| formula | space group | method | result |
|---|---|---|---|
| hexagonal potassium manganese telluride (K$_{6}$MnTe$_{4}$) | No. 186 | r2SCAN+rVV10 | m$_{e}$* (∥ ab) 0.40 m0; conduction-band effective mass along c 0.51 m0 |
| orthorhombic HfGeS$_{3}$ | No. 62 | r2SCAN+rVV10 | m$_{e}$* along b 0.23 m0; conduction-band effective mass along c 3.8 m0; effective mass of electrons along the crystallographic a axis 6.0 m0 |
| rhombohedral AcI$_{2}$F | No. 160 | r2SCAN+rVV10 | m$_{e}$* (∥ ab) 0.53 m0; conduction-band effective mass along c 9.3 m0 |
| PbNi(SO4)2 | C2/m | r2SCAN+U | m$_{e}$* at 2° from [10$\bar{1}$] 3.2 m0; m$_{e}$* along b 10 m0 |
| Cu3V2O8 | P21/c | r2SCAN meta-GGA | electron effective mass along a direction 11° from [001] 9.9 m0; m$_{e}$* along b 11 m0; m$_{e}$* at 11° from the (100) plane normal 44 m0 |
| orthorhombic Sr$_{4}$PCl$_{5}$ | No. 71 | r2SCAN+rVV10 | effective mass of electrons along the crystallographic a axis 0.31 m0; m$_{e}$* along b 0.42 m0; conduction-band effective mass along c 6.2 m0 |
| monoclinic lithium molybdenum fluoride (LiMoF$_{6}$) | No. 12 | r2SCAN+U | m$_{e}$* along b 7.6 m0; electron effective mass along a direction 2° from the reciprocal axis c* 12 m0; electron mass 2° off the a-axis 29 m0 |
| TaOCl2 | C2/m | r2SCAN+rVV10 | m$_{e}$* along b 0.40 m0; electron effective mass along a direction 4° from the reciprocal axis c* 1.8 m0; electron mass 4° off the a-axis 5.8 m0 |
| juangodoyite Na$_{2}$Cu(CO$_{3}$)$_{2}$ | No. 14 | r2SCAN meta-GGA | electron effective mass along a direction 3° from [001] 8.8 m0; m$_{e}$* along b 13 m0 |
| tetragonal cadmium iron fluoride (CdFe$_{2}$F$_{6}$) | No. 136 | r2SCAN+U | m$_{e}$* (∥ ab) 0.53 m0; conduction-band effective mass along c 0.50 m0 |
| C20H12ClFO2S | P-1 | r2SCAN+rVV10 | m$_{e}$* at 18° from [1$\bar{1}$$\bar{1}$] 3.6 m0; electron effective mass at 19° from the normal to the ac plane 4.7 m0; electron mass 23° off the a-axis 7.5 m0 |
| triclinic strontium iron oxide (Sr$_{14}$Fe$_{14}$O$_{39}$) | No. 1 | r2SCAN+U | m$_{e}$* at 23° from [11$\bar{1}$] 3.2 m0; m$_{e}$* at 27° from [1$\bar{1}$1] 5.6 m0; m$_{e}$* at 3° from [011] 10 m0 |